anisotropic Eliashberg theory in PBEsol gives hexagonal ZrBeB (P-6m2, no. 187) a superconducting temperature by anisotropic Eliashberg theory of 0.5 K.

DFT (PBEsol) predicts that L11 PtAg (R-3m) has a phonon-limited resistivity at 300 K along the best direction of 3.70 μΩ cm, a ratio of the highest to the lowest resistivity by direction of 1.00, a phonon-limited resistivity at 77 K by Ziman's formula of 0.67 μΩ cm, a rise of the phonon-limited resistivity with temperature at 300 K of 0.35 % per K, a Drude lifetime of the electrons at 300 K of 27.2 fs and a plasma energy in PBEsol of 6.98 eV.

DFT (r2SCAN) gives AcRuH3 (Pm-3m) (remark: the magnetic order is undecided) a largest atomic moment of 0.13 μB, a magnetisation of 0.05 T, a size of the spin polarisation at Fermi level of 7 % and a lead of parallel spins over the best other order of 2 meV per magnetic atom.

DFT (PBEsol) gives monoclinic Cu2CoRhO4 (C2/m, no. 12) a formation energy of -0.8 eV/atom.

hybrid DFT (HSE06) predicts that rhombohedral Tl4CaF6 (R-3c, no. 167) has a calculated least direct gap of 4.34 eV and a calculated band gap with spin-orbit coupling of 4.11 eV.

r2SCAN+rVV10 predicts that Na2Ba3Po2F4 (I4/mmm) has a density of 5.58 g/cm³, an energy above competing phases of 38 meV/atom and a cohesive energy of 4.47 eV/atom.

r2SCAN+rVV10, for the best-conducting or the mean polarisation gives tetragonal BiTh2N2 (I4/mmm, no. 139) an energy of the lowest plasmon for the best-conducting or the mean polarisation of 1.70 eV.

r2SCAN+rVV10 gives Sr2GeS4 (P21) a change of the mean refractive index with pressure of 23.10 10⁻³ per GPa, a largest stress-optic coefficient of 13.32 per TPa, a largest acousto-optic figure of merit for longitudinal sound of 27.71 10⁻¹⁵ s³/kg and a largest Brillouin figure n⁷p²/ρv of 618 10⁻⁹ m² s/kg.

hybrid DFT (HSE06) gives tetragonal LiBH4 (I-4, no. 82) a calculated least direct gap of 8.33 eV.

r2SCAN+rVV10 gives monoclinic TlSbS2 (C2/c, no. 15) a density of 5.97 g/cm³, an energy above competing phases of 21 meV/atom and a cohesive energy of 3.22 eV/atom. In experiments on TlSbS2 (weissbergite, P-1), the density is 5.79 g/cm³.

r2SCAN+rVV10 gives tetragonal RbIn4BrCl4 (P4, no. 75) a volume of 29 Å³/atom.

r2SCAN+rVV10 predicts that orthorhombic Cs2Hg5Cd (Cmcm, no. 63) has a magnetic moment of 0.0 μB/atom.